Computed values

Task: estimate the vdW-DF2 result for Sn2PtS3Se3 [Cm].
Answer: mean atomic volume 26 Å³ per atom